zinc blende GaN with Be on 16.7% of the cation sites and Ti on 16.7% of the cation sites (stress-free, one quasi-random Ga32Be8Ti8N48 cell) was studied in r2SCAN+rVV10 (remark: not checked against measurements), where its unit-cell edge length a equals 4.426 angstrom.

Within DFT-PBEsol, (Mg, Mo) co-doped layered hexagonal GaN with 12.5% Mg and 4.17% Mo on the cation sites, layers held flat (zero pressure, one Ga40Mg6Mo2N48 SQS) (remark: not checked against measurements) is found to have a unit-cell edge length a of 3.347 angstrom and a unit-cell edge c of 4.660 angstrom.